Computed values

Q: What does v2-sregTM give for an ultrathin sheet of Sn2Te2Se (R-3m, No. 166) (N = 2 layers) (remark: doubtful: the k-mesh, or the interpolation on it, may be too coarse)?
A: The DOS within ~0.2 eV of E_F is 0.457 states/eV per atom.

Q: What does PBEsol give for a (101) film of LaPd4In2 (about 9 Å thick (on the ordered crystal's own axes))?
A: The DOS within ~0.2 eV of E_F is 0.495 states/eV per atom.

Task: estimate the HSEsol result for the (10-10) Sc3GaO surface (P63/mmc, No. 194) (thickness t = 15.8 Å).
Answer: DOS within ~0.2 eV of E_F 0.740 states/eV per atom

Q: What does SOGGA give for the (101) Ca3La4 surface (I4/mmm, No. 139) (thickness t = 3.7 Å) (remark: doubtful: the cells may differ in a second way, such as a distortion that only some of them made, so their differences needn't come from the stated change)?
A: The DOS within ~0.2 eV of E_F is 1.878 states/eV per atom.

Q: What does HSE06 give for the (11-20) Nb4AlC2As surface (P-6m2, No. 187) (thickness t = 8.0 Å)?
A: The DOS within ~0.2 eV of E_F is 0.478 states/eV per atom.

Task: estimate the PBEsol result for a (100) surface slab of Fe3Ir8 (roughly 8 Å in thickness, a {510} face of the cubic parent, outermost iridium substituted with cobalt).
Answer: DOS within ~0.2 eV of E_F 1.290 states/eV per atom, spin polarisation in the vicinity of the Fermi level -3.27 % and maximum atom-resolved spin moment 2.694 μB

Q: What does HISS give for a (100) surface slab of SrLa4Pt4 (thickness t ≈ 10 Å (ordered-cell indices), Y substitution at the outermost La sites)?
A: The DOS within ~0.2 eV of E_F is 0.556 states/eV per atom.

Q: What does r2SCAN give for the (110) ScHf3Pt2 surface (Pmc21, No. 26) (thickness t = 7.9 Å)?
A: The DOS within ~0.2 eV of E_F is 0.804 states/eV per atom.

Q: What does HSE06 give for LaGa2Ge2 (P-3m1, No. 164)?
A: The DOS within ~0.2 eV of E_F is 0.313 states/eV per atom.

Task: estimate the TM result for the (001) Ta3W2Mo2 surface (P-1, No. 2) (thickness t = 11.9 Å).
Answer: DOS within ~0.2 eV of E_F 0.743 states/eV per atom

Task: estimate the HSE06 result for Rh3Sn (Pm-3m, No. 221).
Answer: DOS within ~0.2 eV of E_F 0.561 states/eV per atom and average electron speed at the Fermi level 5.117 10⁵ m/s

Task: estimate the LDA result for a (001) surface slab of Ir2NiGe4 (thickness t ≈ 11 Å (ordered-cell indices), Ru substitution at the outermost Ir sites).
Answer: DOS within ~0.2 eV of E_F 0.621 states/eV per atom

Q: What does LDA give for NiAu4 (I4/m, No. 87)?
A: The DOS within ~0.2 eV of E_F is 0.491 states/eV per atom.

Q: What does r2SCAN give for a (101) film of Fe3Pt2Pd (about 10 Å thick ({301} on the underlying tetragonal axes), with Co for the outermost Pt)?
A: The DOS within ~0.2 eV of E_F is 0.553 states/eV per atom, the spin polarisation in the vicinity of the Fermi level is -47.29 % and the maximum atom-resolved spin moment is 3.333 μB.

Task: estimate the HSE12 result for Co2NiAl5 (I4mm).
Answer: DOS within ~0.2 eV of E_F 0.349 states/eV per atom

Task: estimate the r2SCAN result for the (10-10) Sc3PtZn3Si2 surface (P-62m, No. 189) (thickness t = 5.6 Å).
Answer: DOS within ~0.2 eV of E_F 0.384 states/eV per atom

Task: estimate the PBEsol result for a (11-20) surface slab of SrAu2Ga2Sn (about 9 Å thick, with silver in place of the outermost gold) (remark: doubtful).
Answer: DOS within ~0.2 eV of E_F 0.371 states/eV per atom

Q: What does r2SCAN give for the (010) In4Bi surface (C2/m, No. 12) (thickness t = 4.7 Å)?
A: The DOS within ~0.2 eV of E_F is 0.346 states/eV per atom.

Task: estimate the HSE06 result for the (10-10) surface of ZrRhAs (P-62m) (11.5 Å film) (remark: doubtful: the cell's symmetry or starting geometry may have kept it from a lower structure).
Answer: DOS within ~0.2 eV of E_F 0.428 states/eV per atom

Task: estimate the r²SCAN+SOC result for the (100) HfZrTi2As2 surface (I4mm, No. 107) (thickness t = 7.5 Å).
Answer: DOS within ~0.2 eV of E_F 0.970 states/eV per atom

Task: estimate the HSE06 result for Mg7Sn (I4/mmm, No. 139).
Answer: DOS within ~0.2 eV of E_F 0.316 states/eV per atom

Q: What does N12 give for a (111) surface slab of Ni6Zn2N (thickness t ≈ 12 Å (ordered-cell indices), Cu substitution at the outermost Ni sites)?
A: The DOS within ~0.2 eV of E_F is 0.556 states/eV per atom.

Q: What does r2SCAN give for the (110) Ba3Au surface (Cmcm, No. 63) (thickness t = 4.2 Å) (remark: doubtful)?
A: The DOS within ~0.2 eV of E_F is 1.310 states/eV per atom.

Q: What does optB88-vdW give for the (101) surface of Pt5Zn (P4/mmm) (10.7 Å film) (remark: doubtful)?
A: The DOS within ~0.2 eV of E_F is 1.191 states/eV per atom.

Q: What does HSE06 give for BaSn2Ge2 (I4/mmm, No. 139)?
A: The DOS within ~0.2 eV of E_F is 0.349 states/eV per atom.

Q: What does r2SCAN give for the (001) surface of Zr4N5 (C2/m) (20.4 Å film)?
A: The DOS within ~0.2 eV of E_F is 0.193 states/eV per atom.

Task: estimate the r2SCAN result for the (10-10) TiCoAl surface (P-62m, No. 189) (thickness t = 8.0 Å).
Answer: DOS within ~0.2 eV of E_F 0.595 states/eV per atom, spin polarisation in the vicinity of the Fermi level 6.82 % and maximum atom-resolved spin moment 0.840 μB

Q: What does HSE03+SOC give for the (101) Mg3Au2In surface (P4/mmm, No. 123) (thickness t = 6.3 Å)?
A: The DOS within ~0.2 eV of E_F is 0.422 states/eV per atom.

Q: What does BLYP give for Co2Pt (C2/m, No. 12)?
A: The DOS within ~0.2 eV of E_F is 1.137 states/eV per atom, the spin polarisation in the vicinity of the Fermi level is -62.48 % and the maximum atom-resolved spin moment is 1.703 μB.

Q: What does HSE06 give for a (100) surface slab of Ta4Ga2C (thickness t ≈ 7 Å (ordered-cell indices), Nb substitution at the outermost Ta sites)?
A: The DOS within ~0.2 eV of E_F is 0.451 states/eV per atom.

Task: estimate the r2SCAN result for SnGe2 (Imma, No. 74).
Answer: DOS within ~0.2 eV of E_F 0.051 states/eV per atom

Task: estimate the r²SCAN+SOC result for the (001) Ra2AuO3 surface (Immm, No. 71) (thickness t = 6.7 Å).
Answer: DOS within ~0.2 eV of E_F 0.069 states/eV per atom